DFT results

Formula	Case	Functional	min. d(Ga–O), adsorbate Ga to surface O [Å]	Shortest O-H···Cl hydrogen bond length, from surface H to acceptor Cl [Å]	Largest Ga-Cl bond length change upon adsorption [Å]
GaCl3 adsorbed on Si(100)-(2×1), with one OH and one H on each dimer, and every OH on the same side of the row	coverage 0.85 per nm², intact	r2SCAN+rVV10	1.95	2.37	0.071